Simulation summary

Crystal, Symmetry, Case, Theory, Remark, A_iso(²⁹Si) [MHz], ²⁹Si anisotropic hyperfine parameter b (with A∥ = a + 2b) [MHz]
diamond cubic Si, Fd-3m, "Se on Si's site, charge +1, spin 1/2, about Td symmetry, nucleus: Si with 3 Si at 2.34 Å and 1 Se at 2.53 Å, with the most spin, mean of 4 alike", DD-PBE0 on HSE06 geometries, the isotropic part lacks core polarization, -18.8, -12.1